Computed values

FeCoB2(1 0 0) surface [Pmn2_1], 4.5 Å thick film / GGA-PBEsol / work function φ 5.0 eV
rutile-type tungsten dioxide(1 1 0) surface, 14.0 Å thick film / r²SCAN / work function φ 5.3 eV [experiment: WO2 (P21/c): work function = 4.95 eV]
TiSi (titanium monosilicide) [Cmmm], (0 1 0) facet, 12.5 Å thick film / GGA-PBE / work function φ 3.6 eV
LaCd, (110) slab, ~11 Å thick, outermost Cd replaced by Zn / AM05 / work function φ 2.1 eV
HfCuGe(0 0 1) surface [I4/mmm], 20.0 Å thick film / revPBE / work function φ 3.0 eV
CuAl3(0 1 0) surface [C2/m], 9.8 Å thick film / r²SCAN / work function φ 4.2 eV
layered lithium cobalt oxide(11-20) surface [R-3m], 5.6 Å thick film / GGA-PBE / work function φ 4.3 eV [experiment: LiCoO2 (R-3m): work function = 4.36 eV (p-type)]
ReCoP(0 1 0) surface [Pnma], 3.8 Å thick film / GGA-PBE / work function φ 5.1 eV